Calculated properties

Task: estimate the r2SCAN+rVV10 result for (2,4-dimethylpentadienyl)(ethylcyclopentadienyl)ruthenium adsorbed on amorphous HfO<sub>2</sub> with 6.7 OH per 100 Å² of surface (simulation cell cross-section 1.19 nm²) (remark: one patch of a glass that a learned potential made).
Answer: d(H_ads–Hf_surf), shortest 2.81 angstrom and net Bader charge on the adsorbed molecule 0.04 e